First-principles data

According to PBEsol, the (010) facet of orthorhombic WRuO4 in No. 65 (13.7-Å-thick slab) has a WF of 5.37 eV. According to PET-OMat-S (machine-learned potential), the (010) surface of SiO2 in Cc (8.8 Å film) has a surface formation energy of 1.73 J/m². Measurements on SiO2 (amorphous) find a mean surface energy of 0.259 J/m² (296 K, surface in air, HF solution calorimetry). At the PBE level, the (001) facet of rock-salt indium phosphide (13.6-Å-thick slab) shows a surface formation energy of 0.37 J/m². Experimentally, InP (F-43m) has a surface energy of 0.86 J/m² ((110) face, fracture surface energy). According to PBE, fcc ruthenium has a DOS near EF (about ±0.2 eV) of 1.116 states/eV per atom and an average band velocity magnitude at EF of 6.646 10⁵ m/s.